Calculated properties

Within HSE06, interstitial H atom in the vicinity of the a-Al2O3/a-InGaZn4O7 interface (1.5 Å into the amorphous Al2O3 from interface 2, bonded to 1 O at charge +1, bonded to 2 Al at charge -1) (remark: one site in one model; one charge is only metastable; its depth differs with its charge; this method missed its lab check) is found to have a (+1/0) charge transition level above the VBM of amorphous InGaZn4O7 of 5.34 eV, an EC − Et (+1/0, a-InGaZn4O7) of -2.87 eV, a (+1/0) charge transition level above the VBM of amorphous Al2O3 of 5.36 eV, an EC − Et (+1/0, a-Al2O3) of 0.08 eV, a (+1/-1) charge transition level above the VBM of amorphous InGaZn4O7 of 3.42 eV and an EC − Et (+1/-1, a-InGaZn4O7) of -0.95 eV.
molybdenum interstitial in amorphous Ga2O3 (mean over cells' lowest sites) was studied in HSE06 on r2SCAN geometries (remark: not checked against measurements; a learned potential made the glass; an electronic state is unsure), where its (+4/+3) charge transition level above the VBM equals 2.03 eV.
Within HSE06 on r2SCAN geometries, an O atom (bonded to 2 In and 2 Zn; 2.78 Å from the defect) at an O vacancy holding one H (charge +1; as H on metal; the missing O was bonded to 1 In and 3 Zn; nearest metals Zn at 1.9 Å, Zn at 2.0 Å, Zn at 2.2 Å, In at 2.4 Å and Zn at 3.0 Å) in amorphous In-Zn oxide (In:Zn = 1:1) (remark: such values missed their lab check; a learned potential made the glass) is found to have a ¹⁷O quadrupolar coupling constant C_Q of -2.32 MHz.
Within r2SCAN+rVV10 with HSE06 band edges, Cu on Ge's site in α-GeSe (space group Pnma) (with the pure elements as reservoirs) (remark: not checked against measurements) is found to have a formation energy (EF = Eg/2) of 0.23 eV and an energetically most favorable charge state, Fermi level halfway between VBM and CBM of -1 e.
the reaction Sc(Me-amd)Cp2* + H* → ScCp2* + HMe-amd* on Al/Sc-terminated Al3Sc(111) (HMe-amd: N,N'-dimethylacetamidine, Me-amd: N,N'-dimethylacetamidinate) was studied in harmonic transition-state theory on r2SCAN+rVV10//rev-vdW-DF2 (remark: the same calculation in rev-vdW-DF2 missed its lab check on barriers; only an estimate, as no saddle converged), where its log10 of the forward rate coefficient in s⁻¹ per surface site at 200 °C, for unit coverages of the reactants equals -16.4, its log10 of the forward rate coefficient in s⁻¹ per surface site at 300 °C, for unit coverages of the reactants equals -11.2, its log10 of the forward rate coefficient in s⁻¹ per surface site at 400 °C, for unit coverages of the reactants equals -7.6 and its 300 °C reverse rate constant per site at unit coverages, log10(k/s⁻¹) equals -7.7.
The silicon–vacancy complex (Si(Al)–V(Al)) in sapphire (aluminum(III) oxide) (charge +1, spin 3/2, about C3 symmetry, nucleus: O with 4 Al at 1.86 to 2.07 Å, 2.28 Å from the atom with the most spin, mean of 3 alike) was studied in DD-PBE0 on HSE06 geometries (remark: the ground state is unsure), where its isotropic ¹⁷O HFCC equals -12.5 MHz, its ¹⁷O axial hyperfine parameter b with A∥ = a + 2b equals -8.13 MHz, its nuclear quadrupole coupling constant of ¹⁷O equals 3.40 MHz and its atomic spin population (Voronoi partitioning) equals 0.138 electrons.
Si-Si bond cleavage in Si(SiH3)(OH)2-SiH3 (a cluster model of silicon) by HF2⁻ in aqueous solution (3 further explicit waters, etchant at 1 mol/L, associative path) was studied in LC-ωPBE-D3(BJ)/SMD//B3LYP-D4 (remark: this method missed its lab check), where its G_rel of the reactant complex (RC) at 25 °C, with the infinitely separated reactants set to zero equals 15.6 kJ mol⁻¹, its G_rel of the 1st TS (Si–F formation with 2-fold H transfer, 25 °C, separated reactants as reference) equals 50.3 kJ mol⁻¹, its ΔG(INT1, adduct) at 25 °C relative to separated reactants equals 36.6 kJ mol⁻¹, its ΔG_TS2 (Si-Si breaking, T = 25 °C, relative to the free reactants) equals 71.0 kJ mol⁻¹, its ΔG(IM2) relative to isolated reactants (bond cleaved, new group on central atom, T = 25 °C) equals 54.1 kJ mol⁻¹ and its ΔG of the product complex vs. separated reactants (25 °C) equals -94.0 kJ mol⁻¹.
Within PBE0-D3(BJ)//ωB97X-D3(BJ), the gas-phase dissociative ionization e⁻ + MoSF3 → MoSF2 + F⁺ + 2 e⁻ (remark: not checked against measurements) is found to have a 0 K thermochemical threshold energy of 21.96 eV.
Within ωB97M-V/SMD//B3LYP-D4 with 12 explicit outer waters, the substitution of C2F3O2⁻ for H2O in aqueous [Ga(H2O)6]³⁺ to form [Ga(C2F3O2)(H2O)5]²⁺ (ligand, in any protonation state: trifluoroacetate) (remark: this method missed its lab check; the method's mean absolute error on like measurements is 1.8 log units) is found to have a log K for binding at 25 °C of 2.6 and a standard Gibbs free energy of reaction at 25 °C of -14.6 kJ mol⁻¹.
Within HISS, the fluorine–vacancy complex (F(O)–V(O)) in baddeleyite-type hafnium(IV) oxide (on the O site with 4 Hf neighbours at a mean 2.20 Å and the O site with 3 Hf neighbours at a mean 2.08 Å, net spin 0 μB at charge +1 and 1 μB at charge 0) (remark: the host also self-traps holes; such values missed their lab check) is found to have a classical (Franck-Condon) emission energy for radiative hole capture at charge 0 of 4.79 eV and a vertical excitation energy from the VBM to the defect level, initial charge state +1 of 6.56 eV.
Within ωB97M-V//ωB97X-D3(BJ), gas-phase PH3⁺ formation via e⁻ + InH2(PH3) → InH2 + PH3⁺ + 2e⁻ (remark: not checked against measurements) is found to have a 0 K thermochemical threshold energy of 10.14 eV.
Within PBEsol + Boltzmann transport with a constant mean free path, L10 PtZn (r2SCAN structure) (remark: the same calculation in r2SCAN missed its lab check) is found to have a Hall carrier density at 295 K from the absolute value of the average Hall coefficient of 5.32 ×10²² cm⁻³ and a Hall mobility at 295 K normalized to a 1 nm mean free path of 1.10 cm²/Vs.
CH3NH2 adspecies on the Si termination of tetragonal WSi2(112) was studied in rev-vdW-DF2 (remark: this method missed its lab check on binding energies), where its harmonic Gibbs free energy of adsorption at 10 Pa and 200 °C equals -0.01 eV, its harmonic Gibbs free energy of adsorption at 10 Pa and 300 °C equals 0.23 eV and its harmonic Gibbs free energy of adsorption at 10 Pa and 400 °C equals 0.48 eV.
the elementary step SiF3* + * → SiF2* + F* on Ru(0001) was studied in RPBE//rev-vdW-DF2 (remark: not checked against measurements), where its energy change of the surface reaction, each species adsorbed on its own equals 0.73 eV.
Within binary-encounter-Bethe (BEB) theory on Hartree-Fock orbitals with an ωB97M-V threshold, gaseous Co(SiH3)(CO)2 (name: dicarbonyl(silyl)cobalt) (remark: not checked against measurements; its ionization threshold is unsure; Hartree-Fock's electronic state may differ from DFT's; a ground state's spin is unsure) is found to have a maximum total electron-impact ionization cross section of 12.1 Å² and an electron energy at which the ionization cross section peaks of 82 eV.
Within CCSD(T)//PBE0-D3(BJ), the gas-phase reaction CH3N(CH3)CH2CH2NCH2 → CH3N(CH3)CHCH2 + CH2NH (remark: not checked against measurements) is found to have a ΔHr(T = 298 K) of 55.3 kJ mol⁻¹.
Within r2SCAN+rVV10, the band of the antisymmetric Si-O stretch of O bonded to two Si (one mode per cell) at the reacting site after the step O-H* + SiPh(OMe)3 → O-SiPh(OMe)2* + MeOH on amorphous SiO2 with 4.1 OH per nm² (1.5 nm² cell) (remark: one small patch, and a learned potential made the glass; the product may have lower forms) is found to have an average bond length for the stretching mode of 1.639 Å, an axial component of the bond's Cartesian interatomic force constant of 22.9 eV/Å² and a weight of the assigned motion in the band of 52 %.
Within r2SCAN+rVV10, the reaction O-H* + MoCl5 → O-MoCl4* + HCl at a full inhibitor layer of (dimethylamino)trimethylsilane (bound by SiMe3(NMe2) + H* → SiC3H9* + C2H7N; 3.0 per nm²), less one molecule per cell, on hydroxylated monoclinic ZrO2(-111), with 4.5 bridging OH per nm² (1.33 nm² cell) (remark: not checked against measurements; from a constrained structure, not a true saddle) is found to have a transition-state energy relative to the separated reactants of -1.59 eV, a reaction barrier from the adsorbed state of 0.37 eV and a ΔETS, inhibited minus uninhibited surface, each at its best site of 0.50 eV.
Carbon at the oxygen position (C(O)) in rhombohedral barium metatitanate (in the growth that favours it most, with chemical potentials relative to the elements of 0 eV for C and -4.56 eV for O) was studied in r2SCAN with HSE06 band edges (remark: not checked against measurements), where its formation energy in the +4 charge state with the Fermi level at the valence band maximum equals -7.05 eV, its formation energy in the +3 charge state with the Fermi level at the valence band maximum equals -4.05 eV, its formation energy in the +2 charge state with the Fermi level at the valence band maximum equals -1.86 eV, its formation energy in the +1 charge state with the Fermi level at the valence band maximum equals 0.65 eV, its formation energy in the 0 charge state with the Fermi level at the valence band maximum equals 3.03 eV and its formation energy in the -1 charge state with the Fermi level at the valence band maximum equals 5.76 eV.
The reaction 1/2 Br2(g) → Br(surface) on Br-covered Al(111) at a coverage of 14.5 Br atoms/nm², starting from the clean surface (0.83 nm² cell) was studied in rev-vdW-DF2//r2SCAN+rVV10 (remark: r2SCAN+rVV10 missed its lab check; a rebuilt layer, which a real surface needn't reach), where its average reaction energy from zero to this coverage equals -1.70 eV and its coverage-averaged reaction energy, 10.9 nm⁻² → this coverage equals -1.45 eV.
Hafnium replacing iridium at the pure edge (1/2)⟨110⟩ dislocation in iridium (Ir) (space group Fm-3m, No. 225) (Burgers vector 1/2⟨110⟩, line along ⟨112⟩, glide plane (111), one defect per 9.4 Å of line) was studied in PBEsol (remark: the same calculation in r2SCAN missed its lab check in other metals), where its binding energy to the dislocation (positive = attractive) equals 1.02 eV.
gaseous Cr(CO)3 (name: tricarbonylchromium) was studied in ωB97M-V//ωB97X-D3(BJ) (remark: a ground state's spin is unsure), where its singlet energy relative to the quintet (without ZPE) equals 0.16 eV and its electronic energy of the triplet state with respect to the quintet state equals 0.47 eV.
Within r2SCAN ΔSCF, a Zn atom (neighbours O at 1.91, 1.96, 2.04 and 2.06 Å; nearest metal In at 3.02 Å; 2.45 Å from the defect) at interstitial H (charge +1; as a hydroxyl; nearest metals Zn at 2.4 Å, Zn at 2.5 Å, In at 2.6 Å, In at 2.7 Å and In at 2.9 Å) in amorphous In-Zn oxide (In:Zn = 2:1) (remark: not checked against measurements; a learned potential made the glass; without the cell's charged background, about 0.2 eV higher per unit of positive charge) is found to have a ΔEB(Zn 2p) with respect to the pristine-film Zn average of 0.44 eV.
Within rev-vdW-DF2//r2SCAN+rVV10, (ethylcyclopentadienyl)(pyrrolyl)ruthenium adsorbed on amorphous TiO2 with 4.1 OH per nm² (1.46 nm² cell) (remark: not checked against measurements; one patch of a glass that a learned potential made) is found to have a molecular E_ads, negative for exothermic adsorption of -1.54 eV.
the gas-phase reaction PdCp(allyl) → PdCp + allyl was studied in ωB97M(2)//PBE0-D3(BJ) (remark: not checked against measurements; a structure keeps a stray imaginary mode), where its enthalpy of bond dissociation at 298 K equals 327.0 kJ mol⁻¹.
SiClN(CH3)2 adspecies on the Si termination of tetragonal MoSi2(112) was studied in rev-vdW-DF2, where its net Bader charge of the adsorbate equals -0.35 e, its adsorption-induced work function change at a coverage of one adsorbate per 1.24 nm² equals -0.64 eV and its top harmonic vibrational frequency of the adsorbed species equals 3029 cm^-1.
Within LAK on r2SCAN geometries, a Ga atom (bonded to 4 O; 3.41 Å from the defect) at an O vacancy holding one H (charge +1; as H on metal; the missing O was bonded to 1 In and 2 Ga; nearest metals Ga at 1.8 Å, In at 1.9 Å, Ga at 2.2 Å, Ga at 3.6 Å and Ga at 3.7 Å) in amorphous oxide with a metal composition of In:Ga:Zn = 1:2:1 (remark: such values missed their lab check; a learned potential made the glass; includes a lasting rearrangement of the glass) is found to have a nuclear quadrupole coupling constant C_Q of ⁷¹Ga of 17.0 MHz.
Within LAK on r2SCAN geometries, an O atom (bonded to 1 In, 2 Ga and 1 Zn at 1.89 to 2.27 Å) in a-InGaZnO4 at a low density of 5.53 g/cm³ (defect-free, quenched sample 5) (remark: such values missed their lab check; a learned potential made the glass) is found to have a ¹⁷O quadrupolar coupling constant C_Q of 2.75 MHz.
Within ωB97M-V//ωB97X-D3(BJ), the gas-phase ion-pair formation e⁻ + TiCpMe2 → TiCpMe⁺ + CH3⁻ + e⁻ (remark: not checked against measurements) is found to have a 0 K thermochemical threshold energy of 8.64 eV.
Within r2SCAN+rVV10, bis(ethylbenzene)molybdenum adsorbed on a full inhibitor layer of acetic acid (bound by AcOH → C2H3O2* + ½ H2; 5.6 per nm²) on bare TiN(100) (1.78 nm² cell) is found to have a closest approach of the molecule's Mo to any inhibitor H atom of 3.18 Å, a height of the precursor Mo atom above the topmost heavy atom of the undisturbed layer of 3.0 Å and a Bader net charge of the adsorbate of 0.07 e.
As on Si's site in beta-Si3N4 (space group P63/m) (charge -1, atom: N with 2 Si at 1.72 Å and 1 As at 1.90 Å, 1.8 Å from the defect) was studied in PBEsol ΔSCF on r2SCAN geometries (remark: such values missed their lab check), where its ΔEB(N 1s) relative to the same site in the perfect lattice equals -0.79 eV and its N 1s core-level binding energy shift relative to the average over N sites in the perfect crystal equals -0.70 eV.
wz-Al0.75Sc0.25N with a cation-site La concentration of 16.7% ((0001) film at -3% biaxial strain, one quasi-random Al28Sc12La8N48 cell) was studied in HSE06 on r2SCAN+rVV10 geometries (remark: this method missed its lab check), where its computed energy band gap (counting any defect levels) equals 3.30 eV.